DFT results

Ge₂Pd₅Sr (Immm), at 9 GPa by MACE-MPA-0 (machine-learned potential) → volume 17 Å³/atom
Ba₂O₅Sc₂ (Pbam) by PBEsol → volume 15 Å³/atom
Cr2Al (P-3m1), spins up-up-down by PBEsol → volume 12 Å³/atom
Ag₁₂AuGa₃ (Fmm2) by HSE06 → volume 17 Å³/atom